Simulation summary

We ran SCAN on α-cristobalite SiO₂(100) (space group No. 92) (10.0 Å thick film) and found that its VBM depth below vacuum is 7.8 eV. Experimentally, SiO2 (amorphous) has an ionisation energy of 9.4 eV.